Calculated properties

With DFT-r2SCAN, we obtain for Cu2HgSiTe2Se2 in C2 an electronic contribution to the dielectric constant from r2SCAN of 12.45.
With DFT-r2SCAN, we obtain for Na2OsO4 in P-62m an electronic contribution to the dielectric constant from r2SCAN of 4.75.
With DFT-r2SCAN, we obtain for tetragonal double perovskite Sr2GaSbO6 an electronic contribution to the dielectric constant from r2SCAN of 3.99.
Calculations on Cu4P3Se4 in P-1 with DFT-r2SCAN yield an electronic contribution to the dielectric constant from r2SCAN of 9.76.